Computed values

When an O vacancy with added NH near the interface of amorphous Al2O3 on ZnO(11-20) (at a depth of 0.5 Å in amorphous Al₂O₃ from interface 1) is calculated with TASK (remark: one site in one model; shallow levels aren't counted; its depth differs with its charge), the stable charge with the Fermi level at the VBM of ZnO is 2 e and the stable charge with the Fermi level at the CBM of ZnO is 0.00 e.